First-principles data

Mo–CH3 bond cleavage in adsorbed Mo(CH3), giving Mo* + CH3*, on Mo(321) | harmonic transition-state theory on RPBE//rev-vdW-DF2 (remark: no saddle, as the path falls straight to the products) | log10 of the forward rate constant in s⁻¹ (200 °C) 12.3 | log10 of the forward rate constant in s⁻¹ (300 °C) 12.4 | log10 of the forward rate constant in s⁻¹ (400 °C) 12.4 | log10 of the backward rate constant in s⁻¹ (300 °C, per site at unit coverages) 10.0
reaction RuF* + H* → Ru* + HF* on Ru(0001) | harmonic transition-state theory on optB88-vdW//rev-vdW-DF2 (remark: the same calculation in rev-vdW-DF2 missed its lab check on barriers; the saddle is only one stage's, and another may be higher; DFT didn't follow the whole path) | log10 of the forward rate constant in s⁻¹ (200 °C, per site at unit coverages) -2.9 | log10 of the forward rate constant in s⁻¹ (300 °C, per site at unit coverages) 0.0 | log10 of the forward rate constant in s⁻¹ (400 °C, per site at unit coverages) 2.1 | log10 of the backward rate constant in s⁻¹ (300 °C, per site at unit coverages) 12.3